[HSE06] monoclinic hafnium(IV) oxide, defect pair of Sr incorporated on the Hf sublattice and an interstitial Cu atom, charge 0, spin 1/2, about C1 symmetry, nucleus: O with 1 Cu at 1.90 Å, 2 Hf at 2.11 to 2.12 Å and 1 Sr at 2.42 Å, 1.9 Å from the atom with the most spin: smallest-magnitude principal value of the ¹⁷O hyperfine tensor = -13.2 MHz, intermediate-magnitude principal value of the ¹⁷O hyperfine tensor = -13.3 MHz, ¹⁷O HFC principal value Aii (greatest in magnitude) = -62.5 MHz, A_iso^core(¹⁷O) = 13.1 MHz
[LAK on r2SCAN geometries] Ga2O3 with an amorphous structure, O atom (bonded to 3 Ga; 3.12 Å from the defect) at an O vacancy with one H 2.9 Å away (charge -1; as H on metal; the missing O was bonded to 3 Ga; the metals nearest to the vacant site are Ga at 1.3 Å, Ga at 1.6 Å, Ga at 2.6 Å, Ga at 3.5 Å and Ga at 3.5 Å) (remark: such values missed their lab check; a learned potential made the glass; metals trap two of the electrons): C_Q(¹⁷O) = 4.51 MHz
[PBEsol on HSE06 geometries] monoclinic zirconium(IV) oxide, defect pair of Nb incorporated on the Zr sublattice and an O vacancy defect, charge -2, spin 1/2, on the O site with 4 Zr at a mean 2.21 Å, about C1 symmetry, nucleus: Zr with 7 O at 2.05 to 2.28 Å, 3.47 Å from the atom with the most spin (remark: hardly checked against measurements for such a metal; the isotropic part is numerically unsure by about 3 MHz; the isotropic part lacks core polarization): ⁹¹Zr isotropic hyperfine coupling constant = -9.57 MHz
[r2SCAN+rVV10] bare anatase TiO2(101), As atom (bonded to 3 H, and to Ti of the surface) of intact adsorbed AsH3, coverage 0.86 per nm²: smallest bond length d(As–H) = 1.50 Å, maximum As–H bond length = 1.51 Å, As–Ti bond length to the surface = 2.90 Å, vertical distance above the highest heavy atom of the adsorbate-free surface = 1.9 Å
[HSE06 ΔSCF on r2SCAN+rVV10 geometries] amorphous SiO2 with 4.1 OH per nm², Mo atom (bonded to 5 Cl, and to O of the surface) of intact adsorbed MoCl5, coverage 0.69 per nm² (remark: its lab check passed, but had no case like this; one small patch, and a learned potential made the glass; the surface is metastable, as it has a lower form; its calibration, in a metal, may not carry over; about the mean of a spin-split line; less sure for a transition metal in a compound): Mo 3d5/2 binding energy (referenced to the vacuum level of the adsorbate-free surface, calibrated to one measured line) = 239.26 eV
[r2SCAN+rVV10] Ir(111) clean surface, reaction SiCl4 → SiCl3* + Cl* (dissociative adsorption), 1.02 nm² cell (remark: not checked against measurements): precursor-state adsorption energy before reaction (negative = bound) = -1.07 eV, energy of reaction, from isolated reactants to product = -2.06 eV, reaction energy relative to the separated reactants, product at the best site found = -2.13 eV
[RPBE//rev-vdW-DF2] reaction Rh(acac)(cod)* → Rh(cyclo[CH2CH2CHCHCH2CHCHCH])(acac)* + H* on Rh(111) precovered with 7.6 O per nm², 1.57 nm² cell, acac: acetylacetonate, cod: 1,5-cyclooctadiene (remark: the layer rearranges into a higher form than its reference, and a lower one may exist; the layer has a lower arrangement that the search missed; the search may have missed a lower arrangement of the layer; the reactant is unbound in this method, so this means little): ETS − EIS, with the adsorbed reactant as initial state = 2.42 eV
[HSE06 on r2SCAN geometries] amorphous indium gallium zinc oxide with an atomic ratio of In:Ga:Zn = 2:3:1, O atom (bonded to 2 In and 1 Ga; to 2 In, 1 Ga and 1 Zn without the defect; 3.06 Å from the defect) at an O vacancy (charge +2; the missing O was bonded to 1 In and 2 Ga; nearest metals Ga at 2.2 Å, In at 2.2 Å, Ga at 2.8 Å, Zn at 3.0 Å and In at 3.1 Å) (remark: such values missed their lab check; a learned potential made the glass): C_Q(¹⁷O) = 4.38 MHz
[optB88-vdW on rev-vdW-DF2 geometries] pristine Mo(110), ordered monolayer of the alcohol C4H10O (R-OH → RO* + ½ H2, R = butyl), 3.58 molecules per nm², 1 per cell (remark: this kind of calculation missed its lab check; such changes were mostly too negative; noisy by about 0.05 eV): work function change upon coating = -1.67 eV